Calculated properties

Crystal; System; Functional; Remark; Gibbs free energy rise ΔG (25 °C, between the two barrier-defining points of ωB97M-V) [kJ/mol]
aqueous cleavage of the Si-F bond of Si(OSiH3)3-F (a cluster model of fluorinated SiO2) by NH3; 3 further explicit waters, etchant at 1 mol/L, associative path; B3LYP-D4/C-PCM; this method missed its lab check; 90.5
cleavage of the Si–N bond of the silicon nitride cluster model Si(NH₂)₂(OH)-N(SiH₃)₂ by HF in aqueous solution; 3 further explicit waters, etchant at 1 mol/L, associative path; B3LYP-D4/C-PCM; "this method missed its lab check; probably overstates the barrier, as another protonated group would leave first; another path, with a much lower barrier, may be taken instead; ωB97M-V's Si-N barriers are far below those from measured etch rates"; 68.7
the aqueous cleavage of the Ge-Ge bond of Ge(GeH3)(OH)2-GeH3 (a cluster model of germanium) by HF2⁻; 3 further explicit waters, etchant at 1 mol/L, associative path; B3LYP-D4/C-PCM; "this method missed its lab check; a lower path may exist; ωB97M-V's barriers for Ge and SiGe are far above those from measured etch rates"; 150.7
aqueous-phase Si–C bond cleavage by H2O in a SiF₃-CH₃ cluster model of low-k organosilicate glass; 3 further explicit waters, in pure water, associative path; B3LYP-D4/C-PCM; this method missed its lab check; 157.4
Ge-H bond cleavage in Ge(SiH₃)₂(OH)-H (a cluster model of SiGe) by F⁻ in aqueous solution; 3 further explicit waters, etchant at 1 mol/L, associative path; B3LYP-D4/C-PCM; "this method missed its lab check; ωB97M-V's barriers for Ge and SiGe are far above those from measured etch rates"; 144.7
the aqueous cleavage of the Si-N bond of Si(NH2)(OH)2-NHSiH3 (a cluster model of silicon nitride) by H3PO4; 3 further explicit waters, etchant at 1 mol/L, associative path; B3LYP-D4/C-PCM; "this method missed its lab check; probably overstates the barrier, as another protonated group would leave first; ωB97M-V's Si-N barriers are far below those from measured etch rates"; 21.3
HF-induced splitting of YCl₂(H₂O)-OY(OH)₂(H₂O) (Y₂O₃ model cluster) at its Y–O bond with H₃O⁺ as co-reactant under aqueous conditions; 3 further explicit waters, etchant at 1 mol/L, its parts already together, a path on which the metal first binds the new group; B3LYP-D4/C-PCM; "this method missed its lab check; the metal has fewer neighbors than in many solids, so may react far more easily than its film; the metal may hold too few waters; ωB97M-V's barriers on metals are below measured ones; forms with a further bridge, which can be much lower, were left out"; 52.2
aqueous Ge–Si oxidation reaction between H₂O₂ and the Ge(SiH₃)(OH)₂–SiH₃ molecular cluster model of SiGe; 6 further explicit waters, etchant at 1 mol/L, multistep oxidation; B3LYP-D4/C-PCM; "this method missed its lab check; ωB97M-V's barriers for Ge and SiGe are far above those from measured etch rates"; 79.2
H₃PO₄-assisted Si(NH₂)₂(OH)-NHSiH₃ + H2O reaction (aqueous Si–N cleavage, silicon nitride cluster model); 3 further explicit waters, etchant at 1 mol/L, associative path; B3LYP-D4/C-PCM; "this method missed its lab check; probably overstates the barrier, as another protonated group would leave first; ωB97M-V's Si-N barriers are far below those from measured etch rates"; 42.3
aqueous Si(OH)₃-CH₂SiH₃ + NH₂O⁻ reaction (Si-C bond broken, SiC or SiCO cluster model); 3 further explicit waters, etchant at 1 mol/L, associative path; B3LYP-D4/C-PCM; "this method missed its lab check; B3LYP-D4 and ωB97M-V disagree, so the saddle may be misplaced"; 158.1
cleavage of the Ge–O bond by H₂SO₄ in water for the Ge(OH)₃-OGe(OH)₃ cluster model of GeO₂; 3 further explicit waters, etchant at 1 mol/L, its parts already together, associative path; B3LYP-D4/C-PCM; this method missed its lab check; 20.2
the aqueous cleavage of the Si-C bond of SiF-CH2 at a corner of the cage Si4(CH2)6, whose other corners bear H (a cluster model of SiC) by OH⁻; 3 further explicit waters, etchant at 1 mol/L, associative path; B3LYP-D4/C-PCM; this method missed its lab check; 133.8